Calculated properties

## OH-bearing a-Al$_{2}$O$_{3}$ + 0.9 HCl(ads)/nm² in a rearranged geometry, reaction HCl(g) → HCl(surface, split or whole), simulation cell with a 1.11 nm² cross-section parallel to the surface
r2SCAN+rVV10 results
remark: not checked against measurements; a rebuilt layer, which a real surface needn't reach; one patch of a glass that a learned potential made
mean energy of reaction for building up this coverage from zero: -1.72 eV

## initially bare Si(100), with buckled dimers (p(2×2)), after adsorbing 10.2 I per nm², reaction HI(g) → I(surface) + 1/2 H2(g), 1.18 nm² cell
RPBE//r2SCAN+rVV10 results
remark: r2SCAN+rVV10 missed its lab check on metals; a rebuilt layer, which a real surface needn't reach
mean energy of reaction for building up this coverage from zero: -0.71 eV

## 4H-SiC(000-1), with one H on each top C atom, after adsorbing 1.0 O per nm², reaction O(g) → O(surface), 0.98 nm² cell
r2SCAN+rVV10 results
remark: this method missed its lab check on metals; a rebuilt layer, which a real surface needn't reach; on the hexagonally stacked one of this polytype's two terraces
mean energy of reaction for building up this coverage from zero: -4.64 eV

## Ge(100)-(2×1), with one H on each dimer atom, after adsorbing 0.8 O per nm², reaction H2O(g) → O(surface) + H2(g), 1.28 nm² cell
HSE06//r2SCAN+rVV10 results
remark: r2SCAN+rVV10 missed its lab check on metals
mean energy of reaction for building up this coverage from zero: 0.19 eV